DFT results

monoclinic Zr2GeSiO8 in C2/m, #12 by r²SCAN => lowest zone-center optical phonon frequency (negative if imaginary) 66.80 cm-1, direction-averaged optical dielectric constant 4.357, zero-frequency electronic refractive index (directional average) 2.087
orthorhombic Tl3NaFr2Cl6 in Amm2, #38 by r²SCAN => lowest zone-center optical phonon frequency (negative if imaginary) -104.8 cm-1, direction-averaged optical dielectric constant 3.013, zero-frequency electronic refractive index (directional average) 1.736
rhombohedral AlGaO2 in R-3m, #166, -2.4% uniaxial strain along [1-100] by PET-MAD-S 1.6 (machine-learned potential) => lowest zone-center optical phonon frequency (negative if imaginary) 147.5 cm-1
monoclinic MoNbHf4C6 in C2/m, #12 by PET-OMat-S (machine-learned potential) => lowest zone-center optical phonon frequency (negative if imaginary) 97.67 cm-1
LiBaSb in P-6m2, on the lattice of LiBaAs by GGA-PBEsol => lowest zone-center optical phonon frequency (negative if imaginary) 100.9 cm-1
hexagonal MgB2 by WC => lowest zone-center optical phonon frequency (negative if imaginary) 357.0 cm-1
Nb4W in R-3m by PET-OMat-S (machine-learned potential) => lowest zone-center optical phonon frequency (negative if imaginary) 134.7 cm-1
hexagonal V4SiSnC2 in P-6m2, #187 by r²SCAN => lowest zone-center optical phonon frequency (negative if imaginary) 92.82 cm-1